Calculated properties

CaIrGe3 (I4mm) by r2SCAN -> plasma frequency 4.19 eV, rms Fermi velocity 6.43 ×10⁵ m/s, resistivity times mean free path 18.9 ×10⁻¹⁶ Ω m², lowest plasma frequency 3.78 eV, highest plasma frequency 4.89 eV, resistivity times mean free path along best axis 13.5 ×10⁻¹⁶ Ω m²
Pt₉Si₂Sb (#123) by r2SCAN -> mean Bader charge (Pt) -0.33 e, mean Bader charge (Si) 1.00 e, mean Bader charge (Sb) 1.02 e
Sc₆Se₅S (#12) by r2SCAN -> mean Bader basin volume (Sc) 11.5 Å³, mean Bader basin volume (Se) 29.4 Å³, mean Bader basin volume (S) 25.1 Å³
PbMnPa₂O₈ (#65) by r2SCAN -> electron density of states mass 2.0 m_e, effective density of conduction states at 300 K 7e+19 per cm³, distance to the next conduction band of its spin 0.84 eV, hole mass 0.86 m_e, hole density of states mass 2.0 m_e, effective density of valence states at 300 K 7.2e+19 per cm³
Y₂Au₃Al₆ (#189) by r2SCAN -> nearest neighbours (Au–Al) 2.51 Å, nearest neighbours (Y–Au) 3.21 Å
ferrous aluminate (#74) by r²SCAN+U -> hole mass (along c) 8.0 m_e, hole mass (along b) 21 m_e
zirconium tin carbide MAX phase by r2SCAN -> reflectance (450 nm) 50 %, reflectance (550 nm) 48 %, reflectance (633 nm) 47 %, reflectance (650 nm) 47 %
C₁₄H₁₅BrINO₂ (#2) by r²SCAN+rVV10 -> energy of formation -0.15 eV per atom
CePtSn (#62) by r2SCAN -> absorption of a small sphere in water (400 to 700 nm) 16 μm²/μm³, absorption of a small sphere in water (700 to 1350 nm) 5.7 μm²/μm³
V₅SiC₂ (#140) by r2SCAN (remark: metallic, and in good metals electrons carry most of the heat) -> bulk over shear modulus 1.39, longitudinal sound speed 9.13 km/s, transverse sound speed 5.53 km/s, mean sound speed 6.11 km/s, Debye temperature 828 K, minimum lattice thermal conductivity 2.3 W/(m K)
MnCr₂VO₈ (#65) by r²SCAN+U -> magnetisation 0.20 T, spin polarisation at Fermi level 100 %
CaAl₃AmO₇ (#4) by r2SCAN -> field gradient Vzz (Ca) -3.89 ×10²¹ V/m², field gradient's asymmetry (Ca) 0.35, quadrupole coupling size (Ca) 3.83 MHz, highest NQR line (Ca) 0.811 MHz